Formula; Space group; Case; Functional; Remark; Surface energy [J/m²]
WMo6; C2/m; (110) facet, slab thickness = 8.7 Å; WC; doubtful: it includes the strain energy of another functional's geometry; 3.33